Calculated properties

Crystal	Space group	System	Method	Remark	Lowest resonant phonon-scattering frequency (sharp or broad, from the scattering phase shifts) [THz]
β-gallium sesquioxide	C2/m	chlorine substitutional on oxygen, +1 charged defect at the 3-coordinated O site linking two Ga-centered octahedra	r2SCAN + T-matrix	not checked against measurements; the defect's scattering is probably a little low; a charged defect's resonance can depend on the cell's size	3.1
elemental silicon-I	-	sodium at an interstitial site, charge state +1	PBEsol (partly with r2SCAN force constants) + T-matrix	not checked against measurements	6.3